Simulation summary

[BEEF-vdW on rev-vdW-DF2 geometries] (111) face of bare copper, ordered monolayer of the thiol C8H18S (R-SH → RS* + ½ H2, R = octyl), 3.64 molecules per nm², 1 per cell (remark: not checked against measurements; without the metal adatoms that real thiolates bind): ΔE_rxn per molecule (vs uncoated surface + gas, negative if favourable) = -1.15 eV